Te3SeO8(001) [P-1] covered by HgCdTe2(100) [P-4m2] [zincblende (110)] by r2SCAN+rVV10 with HSE06 band edges -> valence offset (film less substrate) 2.43 eV, conduction offset (film less substrate) -1.05 eV
LaS(100) [Fm-3m] on CdS(100) [F-43m] by r2SCAN+rVV10 with HSE06 band edges (remark: this method failed a lab check: a barrier's change between two metals on one substrate) -> electron barrier 0.77 eV, hole barrier 1.34 eV
TiH2 in contact with ZnO(10-10) by r2SCAN -> interface energy -3.25 J/m²
Al3Sc(111) on Si-ended Ti3SiC2(0001) (312 MAX structure) by r2SCAN+rVV10 -> work of separation 2.55 J/m², work of adhesion (at most twice the metal's surface energy) 2.55 J/m², contact angle 45 degrees, spacing 2.19 Å
La2O3(0001) (A-type sesquioxide type) covered by Ba(110) by r2SCAN+rVV10 with HSE06 band edges -> electron barrier 0.66 eV
In0.375Al0.625P/In0.5Al0.5P on In0.375Al0.625P(001) by HSE06+SOC -> electron barrier from the first layer into the second 0.097 eV, hole barrier from the first layer into the second -0.077 eV, calculated first layer's gap 2.189 eV, calculated second layer's gap 2.210 eV
In_Ge at the Al(001)/Ge(001) interface, 1.55×10¹⁴ per cm² by HSE06 (remark: an idealized interface; the same calculation in r2SCAN failed its lab check) -> shift of the electron barrier (doped less clean) 0.11 eV
β-Al0.75Ga1.25O3/β-Al1.5In0.5O3 on β-AlIn0.25Ga0.75O3(001) by a dielectric-dependent hybrid+SOC (remark: this method failed a lab check: barrier for holes) -> hole barrier from the first layer into the second 0.155 eV